First-principles data

Within optB88-vdW//r2SCAN+rVV10, the reaction MoCl5 → MoCl4* + Cl* at a full inhibitor layer of (dimethylamino)trimethylsilane (bound by SiMe3(NMe2) + H* → SiC3H9* + C2H7N; 2.7 per nm²), less one molecule per cell, on amorphous MoO3 with 4.1 OH per nm² (a model of molybdenum's native oxide) (1.46 nm² cell) (remark: not checked against measurements; a structure isn't fully relaxed; a surface atom is drawn up, over an unknown barrier; from a constrained structure, not a true saddle; one patch of a glass that a learned potential made) is found to have a transition-state energy (relative to the separated reactants) of -0.10 eV, an activation barrier (from the adsorbed state) of 1.26 eV and a shift of the transition-state energy by the inhibitor (inhibited less uninhibited surface, each at its best site) of 0.78 eV.
Within optB88-vdW//r2SCAN+rVV10, MoCl5 adsorbed on a full inhibitor layer of phenol (bound by phenol + OH* → C6H5O* + H2O; 4.1 per nm²) on amorphous SiO2 with 4.1 OH per 100 Å² of surface (A = 1.45 nm² per cell) (remark: not checked against measurements; one patch of a glass that a learned potential made; the slab has a lower form) is found to have a molecular adsorption energy (negative if bound) of -0.88 eV.